Computed values

| Crystal | Space group | Case | Method | Surface energy σ [J/m^2] |
|---|---|---|---|---|
| (100)-oriented tetragonal CaRh$_{2}$Ge$_{2}$ surface | P4/nmm | 4.2 Å film | r²SCAN | 1.23 |
| (001)-oriented orthorhombic Ba$_{2}$PbF$_{6}$ surface | Immm | 19.2 Å film | PBEsol | 0.46 |